DFT results

zincblende CdTe, As-on-Te substitution (As_{Te}), total spin moment of 1 μB in the 0 charge state and 0 μB in the -1 charge state
functional: DD-r2SCAN
remark: one charge is never the lowest (negative U); from an extrapolated curve; such values missed their lab check
relaxation energy (charge 0, from the geometry of charge -1): 0.12 eV
Huang Rhys factor (charge 0, from the geometry of charge -1): 14

non-crystalline Ga2O3, Ga atom (bonded to 4 O; 3.80 Å from the defect) at an O vacancy holding two H (charge 0; as two H on metals; the missing O was bonded to 3 Ga; nearest metals Ga at 1.6 Å, Ga at 2.0 Å, Ga at 2.1 Å, Ga at 3.0 Å and Ga at 3.6 Å)
functional: LAK on r2SCAN geometries
remark: such values missed their lab check; a learned potential made the glass
quadrupole coupling C_Q of ⁷¹Ga: 14.2 MHz

otherwise clean Si(001)-2×1, with its top layer of Ge, reaction SnH2* → SnH* + H* (decomposition of an adsorbed fragment; the group's H moves to a surface Ge atom that is bonded to its site) bridging neighbouring atoms of two dimers in one row (Ge and Ge), 2.36 nm² cell
functional: r2SCAN+rVV10
remark: the reference surface relaxed to a lower form
change in the cell's outward dipole (at the transition state, from the surface before the step): 0.02 e Å
Hirshfeld charge of the reacting Ge atom (at the transition state): 0.10 e
Hirshfeld charge of the reacting Sn atom (at the transition state): 0.28 e
Hirshfeld charge of the reacting H atom (at the transition state): -0.10 e
change in the cell's outward dipole (with the products adsorbed, from the surface before the step): -0.02 e Å

the reactant complex of the gas-phase abstraction Sc(Me-amd)3 + H → Sc(CH3NC(CH3)NCH2)(Me-amd)2 + H2, doublet; Me-amd: N,N'-dimethylacetamidinate
functional: PW6B95-D3(BJ)//ωB97X-D3(BJ)
remark: not checked against measurements
enthalpy at 298 K relative to the separated reactants: -3.9 kJ/mol

orthorhombic perovskite PbZrO3 (space group Pbam), Ru at an interstitial site (Ru_{i})
functional: r²SCAN
Bader charge of the Ru atom (defect charge +5): 1.55 e
Bader charge of the Ru atom (defect charge +2): 0.70 e
Bader charge of the Ru atom (defect charge +1): 0.52 e
Bader charge of the Ru atom (defect charge 0): 0.31 e
Bader charge of the Ru atom (defect charge -2): -0.36 e
Bader charge of the Ru atom (defect charge -4): -0.39 e

HCOOH* + O* → HCOO* + OH* on Ru(0001) predosed to 9.8 O per nm², in-plane cell area 1.02 nm²
functional: RPBE//rev-vdW-DF2
remark: the saddle is mainly another motion than the bond's breaking
reverse activation barrier from the separately adsorbed products: 0.81 eV
energy of the transition state less that on the clean surface, both relative to the gas: 1.02 eV

formation of Al(CH3)2* and Cl* from Al(CH3)2Cl* on the Al/Ni-terminated NiAl(110) slab with CH3 preadsorbed at a surface density of 7.5 nm⁻², in-plane cell area 0.94 nm²
functional: harmonic transition-state theory on r2SCAN+rVV10//rev-vdW-DF2
remark: the same calculation in rev-vdW-DF2 missed its lab check on clean surfaces' barriers; the layer has a lower arrangement that the search missed; the barrier may be far too high, as the path may not begin at the reactant's lowest pose; the layer rearranges into a higher form than its reference, and a lower one may exist; any barrier to entering the layer is left out
log10 of the reaction probability per collision from the gas (300 °C, if the layer doesn't block it): -9.1

monoclinic HfO2 (space group P21/c), Ti-on-Hf substitution adjacent to the O self-interstitial (Ti_{Hf}–O_{i}), charge -1, spin 1/2, about C1 symmetry, nucleus: O with 3 Hf at 2.04 to 2.15 Å, 2.53 Å from the atom with the most spin
functional: HSE06
remark: this charge is never the stable one
net p spin on the atom (in its PAW sphere): 0.027 electrons

pre-reaction complex for the gas-phase abstraction reaction In(CH3)3 + Br → In(CH2)(CH3)2 + HBr, doublet state
functional: ωB97M-V//ωB97X-D3(BJ)
remark: not checked against measurements
enthalpy at 298 K relative to the separated reactants: -121.6 kJ/mol

hexagonal Zr4Al3 (space group P6/mmm), O at a vacancy of Al near Al on Zr's site, on one Zr 2d site
functional: LAK + defect scattering theory
remark: not checked against measurements
residual resistivity in the dilute limit (averaged over directions): 74.4 μΩ cm per at.%

HfZrO4 (space group Pc), Al on Hf's site next to Ta on Hf's site, polar orthorhombic phase, Hf and Zr in alternate (001) planes, charge -1, spin 1/2, about C1 symmetry, nucleus: Hf with 7 O at 2.04 to 2.26 Å, 3.78 Å from the atom with the most spin
functional: PBEsol on HSE06 geometries
net spin on the atom (in its Voronoi cell): 0.007 electrons

cubic Al4Sb3As (space group P-43m), F-on-As substitution (F_{As}), chemically ordered alloy
functional: r2SCAN+rVV10 with HSE06 band edges
remark: a charge may not be stable; spin-orbit coupling matters here, and is left out
transition level above valence band (0/-2): 1.24 eV
transition level below conduction band (0/-2): 0.18 eV

adsorbate-free W(110), intact adsorbed ZrCp(NMe2)3, at a coverage of 0.88/nm²
functional: r2SCAN on r2SCAN+rVV10 geometries
remark: partly dissociated, with a bond stretched by over 18%
work function with the adsorbate: 3.18 eV

4H-SiC (space group P63mc), K on Si's site, 4H polytype, quasi-cubic (k) Si site, charge +1, 2 unpaired electrons
functional: r2SCAN + T-matrix
remark: not checked against measurements; the defect's scattering is probably a little low; a charged defect's resonance can depend on the cell's size; leaves out scattering by the defect's spin or reorientation
lowest resonant phonon-scattering frequency (sharp or broad, from the scattering phase shifts): 4.5 THz

reaction MoCp2Cl* → MoCp2* + Cl* on Mo(110)
functional: rev-vdW-DF2
remark: this method missed its lab check; an adsorbate's ring lies on the surface, and has nearly left its metal
activation barrier from the adsorbed reactant: 0.12 eV

a shorted capacitor of wurtzite Al0.86Sc0.14N (0001) between Nb-ended NbN(111) electrodes, 8 cation planes thick, ordered alloy with zigzag chains of the rarer cation, rock-salt NbN strained to fit the film, abrupt single-domain model, at the interface that the polarization points toward
functional: r2SCAN+rVV10
remark: not checked against measurements
distance from the film's outermost cations to the electrode's first plane: 2.61 Å
buckling of the electrode's first plane: 0.62 Å
Bader charge of the nearer half of the electrode: -0.70 e/nm²
mean Bader charge of the film's outermost N: -2.34 e
greatest height of the film's N beyond its outermost cations: -0.15 Å